regular Si-Si bond + 2 F, near the SiO₂/Si₀.₇₅Ge₀.₂₅(001) interface (Si₀.₇₅Ge₀.₂₅ strained to Si), 1.5 Å into the Si0.75Ge0.25 from interface 1 / r2SCAN (remark: one site in one model; includes a wider rearrangement of the stack; its depth differs with its charge; not checked against measurements) / binding energy (positive if bound) relative to 2 separate atoms of interstitial F 8.4 Å into the Si0.75Ge0.25 (Fermi level at the VBM of Si0.75Ge0.25) 3.33 eV / binding energy (positive if bound) relative to 2 separate atoms of interstitial F 8.4 Å into the Si0.75Ge0.25 (Fermi level at mid-gap of Si0.75Ge0.25) 3.90 eV / binding energy (positive if bound) relative to 2 separate atoms of interstitial F 8.4 Å into the Si0.75Ge0.25 (Fermi level at the CBM of Si0.75Ge0.25) 3.55 eV